Computed values

Formula; Space group; Case; Functional; Remark; Energy of substitution [eV]
triclinic Al2As6Ga3In; P1, No. 1; substitutional Si impurity at the As site (site 6 of 6), 1 in every 12 substituted; DFT (LDA); doubtful: it includes the strain energy of another functional's geometry; 1.81